Computed values

Within RPBE, B at the Σ3 (112)[1-10] symmetric tilt grain boundary in bcc W (one solute atom per 0.74 nm²) (remark: the same calculation in r2SCAN missed its lab check) is found to have a segregation energy from an interstitial site in bulk W (negative if bound) (most stable site) of -1.54 eV.